Computed values

amorphous In-Zn-O with In:Zn = 5:1, In atom (bonded to 5 O; 2.87 Å from the defect) at interstitial H (charge -1; as a hydroxyl; nearest metals In at 2.4 Å, Zn at 2.5 Å, In at 2.7 Å, In at 2.9 Å and In at 2.9 Å) by HSE06 on r2SCAN geometries (remark: such values missed their lab check, which had only other elements; a learned potential made the glass; it may ionize in a larger cell; metals trap two of the electrons, and in HSE06 such forms are almost never as stable as charge +1) => ¹¹⁵In C_Q 133 MHz